Simulation summary

Formula & Symmetry & Case & Theory & Remark & Longitudinal electron mobility (∥ E, Monte Carlo) [cm²/Vs] \\
\hline
TlGaTe₂ & I4/mcm & bands: hse06, direction: fastest, kelvin: 300, field: 20, length: 50, screening: 0.0275 & ensemble Monte Carlo (on r2SCAN's valleys corrected by HSE06, with an input set by hand) & with an input chosen by hand, with couplings borrowed from higher states & 95 \\